According to r2SCAN+rVV10, In3BiTe6 [P2_1/m, no. 11] has a formation energy of -0.36 eV/atom.

At the r2SCAN+U level, Sc6NiCu5O13 [P-6m2, no. 187] shows a magnetic moment of 0.00 μB/atom.